r²SCAN+rVV10 gives TaMoSe4 [#8] a calculated density of 7.72 g cm⁻³, a decomposition energy ΔEd (compound minus competing phases) of 14 meV per atom, a cohesive energy Ec of 5.03 eV/atom and a D(EF) of 0.45 per eV per atom.

DFT (r2SCAN) gives Li2CuBSb2 [P-4m2] a calculated density of 5.58 g cm⁻³, a decomposition energy ΔEd (compound minus competing phases) of 245 meV per atom, a cohesive energy Ec of 3.15 eV/atom and a D(EF) of 0.08 per eV per atom.